Computed values

At the r²SCAN level, Na4U3NpN8 [No. 166] shows a bulk modulus of 98 GPa.

According to r2SCAN+U, MnGeF4 [No. 15] has a nearest neighbours (Ge–F) of 2.07 Å and a nearest neighbours (Mn–F) of 2.08 Å.

At the r²SCAN level, HfPt2Zn [No. 225] shows a unscreened plasma energy of free electrons of 6.58 eV, a lowest plasmon of 13.66 eV, a plasmonic quality −ε1/ε2 at 633 nm of 2.0, a sunlight absorbed by an opaque piece of 31 %, a daylight through a 10 nm film of 61 % and a mean interband ε2 from 800 to 2500 nm of 42.

According to r2SCAN+rVV10, C32H28Cu2N4O12 [No. 2] has an electrons per atom (filled shells, C 2p) of 2.6, a band centre from the valence band top (filled shells, C 2p) of -5.33 eV, an electrons per atom (filled shells, O 2p) of 4.8 and a band centre from the valence band top (filled shells, O 2p) of -3.72 eV.

At the r²SCAN level, Nd3Pt7Sb4 [C2/m] shows a mean Bader basin volume (Nd) of 18.7 Å³, a mean Bader basin volume (Pt) of 21.9 Å³ and a mean Bader basin volume (Sb) of 20.9 Å³.

According to r²SCAN, FrOH·H2O [No. 38] has a mean Bader basin volume (Fr) of 39.6 Å³, a mean Bader basin volume (O) of 18.2 Å³ and a mean Bader basin volume (H) of 1.6 Å³.

At the r2SCAN+rVV10 level, TaOI2 [C2/m] shows an elastic constant (C11) of 29.5 GPa, an elastic constant (C12) of 5.4 GPa, an elastic constant (C13) of 19.3 GPa, an elastic constant (C22) of 362 GPa, an elastic constant (C23) of 5.1 GPa and an elastic constant (C33) of 103 GPa.

According to r²SCAN, Sc3Ni2Zn [No. 123] has a unscreened plasma energy of free electrons of 4.98 eV, a least unscreened plasma energy over polarisations of 3.50 eV, a lowest plasmon of 13.54 eV, a plasmonic quality −ε1/ε2 at 633 nm of 0.05, a sunlight absorbed by an opaque piece of 42 % and a daylight through a 10 nm film of 47 %.

According to r²SCAN, Na2TcF6 [No. 164] has a Curie Weiss temperature of -14 K.

At the HSE level, Tl3Sc3PaS8 [No. 166] shows a calculated band gap of 0.9 eV.

At the r2SCAN+rVV10 level, RbKPoSe4 [No. 8] shows an energy above hull of 3 meV/atom, a cohesive energy of 2.91 eV/atom, a density of 4.91 g/cm³ and a formation energy with spin-orbit coupling of -0.754 eV/atom.

At the r²SCAN level, Sn-119 Mossbauer data on Mg3Pt2Sn2 [No. 194] shows an isomer shift against CaSnO3 or SnO2 (Sn) of 1.85 mm/s, a quadrupole splitting (Sn) of -0.52 mm/s, a field gradient Vzz (Sn) of 6.29 ×10²¹ V/m² and a field gradient's asymmetry (Sn) of 0.00.